hybrid DFT (HSE06) run on an O vacancy with added 2 Cl near the interface of amorphous Al2O3 on amorphous InGaZnO4, 0.2 Å into the amorphous InGaZnO4 from interface 1 (remark: one site in one model) finished: net spin polarization N↑ − N↓ in charge state 0 = 0.00 μB
hybrid DFT (HSE06) run on a C vacancy near the interface of SiO2 on the polar faces of 4H-SiC, 5.8 Å into the 4H-SiC from interface 2, the C face, (000-1), of 4H-SiC against SiO2, at a site bonded to 4 Si (remark: one site in one model) finished: net spin polarization N↑ − N↓ in charge state +2 = 0.00 μB, minimum Si–Si distance across the vacancy (q = +2) = 3.24 angstrom
hybrid DFT (HSE06) run on V_O with 2 added H near the a-SiO₂/a-InGaZnO₄ interface, 1.6 Å from interface 1 on the amorphous SiO₂ side (remark: one site in one model) finished: net spin polarization N↑ − N↓ in charge state 0 = 0.00 μB